DFT results

With r²SCAN, we obtain for SnSe2 [I-42d] a shear modulus of 8 GPa and a Young's modulus of 20 GPa.
Calculations on TmSc2Bi [P4/mmm] with r²SCAN yield a shear modulus of 24 GPa and a Young's modulus of 64 GPa.
With r²SCAN+U, we obtain for NiAsO3 [P-31m] a shear modulus of 50 GPa and a Young's modulus of 130 GPa.
Calculations on Y3NiGe2 [Pnma] with r²SCAN+rVV10 yield a shear modulus of 50 GPa and a Young's modulus of 126 GPa.
With r²SCAN+U, we obtain for Cr2GeO6 [P42/mnm] a shear modulus of 124 GPa and a Young's modulus of 320 GPa.
With r²SCAN, we obtain for HfGe [Pnma] a shear modulus of 73 GPa and a Young's modulus of 185 GPa.
Calculations on VAlB4 [P6/mmm] with r²SCAN yield a shear modulus of 183 GPa and a Young's modulus of 431 GPa.
Calculations on Zr4CN [C2/m] with r²SCAN yield a shear modulus of 42 GPa and a Young's modulus of 114 GPa.
With r²SCAN, we obtain for KAg3Cd2 [Cmcm] a shear modulus of 16 GPa and a Young's modulus of 42 GPa.
With r²SCAN, we obtain for MgGa2GeN4 [Pmn2_1] a shear modulus of 102 GPa and a Young's modulus of 257 GPa.
Calculations on Cu2CdSnTe3S [Cm] with r²SCAN yield a shear modulus of 22 GPa and a Young's modulus of 57 GPa.
With r²SCAN+rVV10, we obtain for Ca2CdSe3 [Cc] a shear modulus of 6 GPa and a Young's modulus of 17 GPa.
With r²SCAN+rVV10, we obtain for CuIn2AsTe2 [Cc] a shear modulus of 23 GPa and a Young's modulus of 60 GPa.
With r²SCAN+rVV10, we obtain for LaPd2GeSb [P4/nmm] a shear modulus of 38 GPa and a Young's modulus of 104 GPa.
Calculations on wurtzite lithium chloride with r²SCAN+rVV10 yield a shear modulus of 9 GPa and a Young's modulus of 24 GPa. Measurements on LiCl (NaCl structure, Fm-3m) find a Young's modulus of 47.97 GPa (polycrystal, 298 K, Voigt-Reuss-Hill average of single-crystal constants, from single-crystal elastic constants). Measurements on LiCl (rock salt, Fm-3m) find a shear modulus of 19.23 GPa (295 K, Hill average of measured single-crystal constants, ultrasonic pulse).
With r²SCAN, we obtain for GaAlTe2 [P-6m2] a shear modulus of 12 GPa and a Young's modulus of 29 GPa.
With GGA-PBEsol, we obtain for La4In2O [I4/mmm] a shear modulus of 18 GPa and a Young's modulus of 48 GPa.
With r²SCAN+rVV10, we obtain for BaCeN2 [P6_3/mmc] a shear modulus of 46 GPa and a Young's modulus of 122 GPa.
With r²SCAN, we obtain for Li4ZrO4 [Cmcm] a shear modulus of 41 GPa and a Young's modulus of 104 GPa.
Calculations on ScCrMn [Amm2] with GGA-PBEsol yield a shear modulus of 46 GPa and a Young's modulus of 127 GPa.
Calculations on La4B2N5 [C2/m] with r²SCAN yield a shear modulus of 74 GPa and a Young's modulus of 188 GPa.
Calculations on Hf2CuSi2 [C2/m] with r²SCAN yield a shear modulus of 101 GPa and a Young's modulus of 250 GPa.
With r²SCAN, we obtain for Sr3AlO [Pm-3m] a shear modulus of 30 GPa and a Young's modulus of 74 GPa.
Calculations on C15 HfW2 [Fd-3m] with r²SCAN yield a shear modulus of 102 GPa and a Young's modulus of 267 GPa.